formula & space group & functional & shear modulus [GPa] & Young's modulus [GPa] \\
\hline
tetragonal Ni$_4$Be$_2$Zn & I4mm & r2SCAN meta-GGA & 98 & 251 \\
rhombohedral W$_2$Ni$_3$P & R$\bar{3}$m & r2SCAN meta-GGA & 151 & 388 \\
monoclinic Zn$_{20}$O$_{19}$ & Pm & r2SCAN meta-GGA & 43 & 117 \\
tetragonal NaCdZnAlS$_4$ & I$\bar{4}$ & r2SCAN meta-GGA & 19 & 52 \\